Calculated properties

According to DD-r2SCANH with spin-orbit coupling, La2MgO4 [P42/ncm] has a calculated band gap of 5.41 eV.
According to HSE06 hybrid DFT, Tl2VO2F3 [Cm] has a calculated band gap of 3.59 eV.
According to DD-r2SCANH with spin-orbit coupling, CsSrBiO3 [P-3m1] has a calculated band gap of 5.15 eV.
According to HSE06 hybrid DFT, yttrium amide [P63/m] has a calculated band gap of 4.12 eV.
At the HSE06 hybrid DFT level, NiHfSe2 [P3m1] shows a calculated band gap of 0.55 eV.
At the HSE06 hybrid DFT level, ZnSb2 [I41/amd] shows a calculated band gap of 0.00 eV.
At the r2SCAN meta-GGA level, B2 PdBe [Pm-3m] shows a calculated band gap of 0.00 eV.
According to r2SCAN meta-GGA, SrCaBeN2 [P4/mmm] has a calculated band gap of 1.23 eV.
At the r2SCAN+rVV10 level, GaBF4 [Pbcn] shows a calculated band gap of 5.21 eV.
According to DFT (PBEsol), PaCo3B2 [P6/mmm] has a calculated band gap of 0.00 eV.
At the r2SCAN meta-GGA level, MoPN [Pmn21] shows a calculated band gap of 0.50 eV.
At the r2SCAN meta-GGA level, CaY3Si8 [P-4m2] shows a calculated band gap of 0.00 eV.
At the HSE06 hybrid DFT level, strontium borohydride [R-3] shows a calculated band gap of 7.36 eV.
According to HSE06 hybrid DFT, CsLiWO4 [P63] has a calculated band gap of 6.22 eV.
According to r2SCAN+rVV10, Bi4OI [P-3m1] has a calculated band gap of 0.00 eV.
According to r2SCAN meta-GGA, Y2Mg4Cd2Te [I4/mmm] has a calculated band gap of 0.00 eV.
According to r2SCAN meta-GGA, ScCdAsSe [P3m1] has a calculated band gap of 0.84 eV.
According to HSE06+D3, AgGe2P3 [Imm2] has a calculated band gap of 0.23 eV.
According to HSE06 hybrid DFT, SiPCl [Pmn21] has a calculated band gap of 3.14 eV.
According to HSE06 hybrid DFT, potassium tetrachloroiodate [P4/mcc] has a calculated band gap of 3.07 eV.
According to HSE06 with spin-orbit coupling, indium oxychloride [Pmmn] has a calculated band gap of 3.83 eV.
At the r2SCAN+rVV10 level, molybdic oxide [Cc] shows a calculated band gap of 2.91 eV. When MoO3 (Pnma) is measured, the band gap is 2.9 eV (direct).
At the r2SCAN meta-GGA level, Sr2ScAsO6 [P-3m1] shows a calculated band gap of 4.30 eV.
At the r2SCAN+rVV10 level, titanyl hydroxide [Amm2] shows a calculated band gap of 3.15 eV.
According to HSE06 hybrid DFT, KBe2Br3Cl2 [C2] has a calculated band gap of 6.30 eV.
According to HSE06 hybrid DFT, CuMg2IBr4 [P21/m] has a calculated band gap of 3.24 eV.
At the HSE06 hybrid DFT level, K2Zr(BO3)2 [R-3m] shows a calculated band gap of 5.30 eV.
According to GW (G0W0 from r2SCAN), mercurous sulphate [P2/c] (start: r²SCAN) has a calculated band gap of 3.94 eV.
At the DD-r2SCANH with spin-orbit coupling level, sodium lanthanum sulfide [I41/amd] shows a calculated band gap of 3.92 eV.
According to HSE06 hybrid DFT, BaMgGe [Pnma] has a calculated band gap of 0.35 eV.
According to HSE06 hybrid DFT, CsBaIF2 [I4mm] has a calculated band gap of 5.34 eV.
At the HSE06 hybrid DFT level, lead diiodide [Pnma] shows a calculated band gap of 3.00 eV. In experiments on PbI2 (hexagonal, P-3m1), the band gap is 2.32 eV (298 K).